First-principles data

compound	symmetry	theory	result	measured
Cs3CuBr2F3	P2/m	DFT (r2SCAN)	net spin moment 0.00 μB/atom	-
NaSiBO₄	P6₃, #173	a learned potential, harmonic, on a structure that the potential relaxed and DFT didn't	lowest Γ-point optical phonon frequency from a machine-learned potential (negative if imaginary) 64 cm⁻¹; highest zone-centre mode wavenumber from an ML force field neglecting LO/TO splitting 1197 cm⁻¹; lowest phonon frequency at cell-doubling wavevectors from a machine-learning potential (negative if imaginary) 47 cm⁻¹; largest imaginary phonon frequency from a machine-learning potential (given as negative, 0 if none) 0 cm⁻¹; MLIP maximum phonon frequency 1261 cm⁻¹; ⟨ω_ph⟩ (ML potential) 553 cm⁻¹	-
NbO2F	P3121	DFT (r2SCAN)	rigidity modulus 69 GPa; modulus of elasticity in tension 172 GPa	-
MgCN2	R-3m	DFT (PBE)	ρ 2.38 g/cm^3; signed distance to the hull of all other phases (positive above) -260 meV atom⁻¹; cohesive energy E_c 5.58 eV per atom	-
Cr₂SbO₆	P4₂/mnm, #136	DFT (PBE)	ρ 5.61 g/cm^3; signed distance to the hull of all other phases (positive above) -2 meV atom⁻¹; cohesive energy E_c 5.01 eV per atom; DOS(E_F) 0.32 per eV per atom	-
CsAu₃Tl₂P₂	R3̄m, #166	r²SCAN+rVV10	rigidity modulus 3 GPa; modulus of elasticity in tension 10 GPa	-
V₂O₅	F4̄3m, #216	r²SCAN+U	ρ 3.20 g/cm^3; signed distance to the hull of all other phases (positive above) 277 meV atom⁻¹	V2O5 (Pmmn): density 3.4 g/cm³ (given as relative density)
Pt₃BrCl₅	Cm, #8	hybrid DFT (HSE06)	calculated electronic band gap 2.17 eV	-